Calculated properties

According to r²SCAN+rVV10, the cubic InSb (100)/tetragonal InGaSb2 (001) [zincblende (100)] interface, coincidence cell 4 has a work of separation of 1.49 J/m^2.

According to r²SCAN, orthorhombic IrYB4 [Cmmm] has a quadrupole asymmetry parameter for yttrium of 0.18, an electric field gradient V_zz at Ir of 3.30 ×10²¹ V/m², a quadrupole asymmetry parameter for iridium of 0.35, a magnitude of the Ir quadrupole coupling constant of 65.2 MHz and a highest Ir NQR frequency of 33.2 MHz.

At the r²SCAN level, monoclinic V2RuBaO8 [C2/m] shows a m_e* of 1.90 m0.

According to HSE06, a Mn interstitial (Mn_i) in rhombohedral GeTe (remark: further charges may be stable) has a 0–0 transition energy for hole capture starting from charge state +1 of 0.49 eV, a d_FC (hole capture, initial charge state +1) of 0.14 eV, a mean energy of the phonons coupled to hole capture by a centre of charge +1 of 15 meV, a photoluminescence peak energy for radiative recombination of a valence-band hole with the defect in charge state +1 of 0.36 eV and a free-to-bound emission linewidth at 300 K (hole capture in charge state +1) of 0.20 eV.

According to r²SCAN with HSE06 band edges, a film of Na on InAlAs2 (110) (remark: this method failed a lab check: a barrier's change between two contacts on one III–V crystal; this method failed a lab check: a barrier's change between two nitrides or other such compounds on Si or Ge) has a barrier height Φ_Bn of 0.30 eV.

According to r²SCAN, tetragonal Ir2RuMn [P4/mmm] has a magnitude of the Ir quadrupole coupling constant of 153 MHz and a highest Ir NQR frequency of 80.8 MHz.

According to r²SCAN+rVV10 and r²SCAN, triclinic CdC2O2N2H6I2 [P-1] has a hole Fröhlich coupling constant of 5.81.

According to r²SCAN+rVV10 and r²SCAN, monoclinic Ti3Pb2O8 [C2/m] has an e⁻ polaron eff. mass of 3.4 m0.

According to r²SCAN+rVV10, the 193Ir Mössbauer spectrum of LaIrBr [P-3m1] has a ΔE_Q(Ir) of 2.55 mm/s, an electric field gradient V_zz at Ir of 16.5 ×10²¹ V/m² and a quadrupole asymmetry parameter for iridium of 0.00.

At the r²SCAN level, tetragonal Au2Pd7Ta3 [I4/mmm] shows an electric field gradient V_zz at Au of -5.20 ×10²¹ V/m², a quadrupole asymmetry parameter for gold of 0.00, a magnitude of the Au quadrupole coupling constant of 68.7 MHz and a highest Au NQR frequency of 34.4 MHz.

At the r²SCAN level, Sr8ZnGa2 [C2/m] shows an electric field gradient V_zz at Zn of 1.72 ×10²¹ V/m², a magnitude of the Zn quadrupole coupling constant of 5.06 MHz and a highest Zn NQR frequency of 1.35 MHz.

At the r²SCAN+rVV10 with HSE06 band edges level, the kesterite Cu2ZnSnS4 (100)/tetragonal AlGaAs2 (001) [zincblende (100)] heterojunction shows an E_v(film) - E_v(substrate) of 0.04 eV and an E_c(film) - E_c(substrate) of -0.38 eV.

At the HSE06 + spin-orbit coupling level, electron transport in monoclinic TiMgSiO5 [Cc] shows a maximum power factor divided by relaxation time at 300 K of 17 ×10¹⁰ W/(m K² s), a maximum power factor divided by relaxation time at 600 K of 33 ×10¹⁰ W/(m K² s) and a maximum power factor divided by relaxation time at 900 K of 39 ×10¹⁰ W/(m K² s).

At the r²SCAN + spin-orbit coupling level, rhombohedral Co8FeSc3 [R3m] shows a magnetic anisotropy energy density of -0.18 MJ/m³ and a magnetocrystalline energy of -0.020 meV per magnetic atom.

According to r²SCAN, monoclinic RuSr3O6 [P21/c] has a bulk modulus B of 115 GPa.

At the r²SCAN with HSE06 band edges level, a W interstitial (W_i) in alpha-W2La2O9 shows a zero-phonon line for electron capture in charge state +6 of 2.33 eV.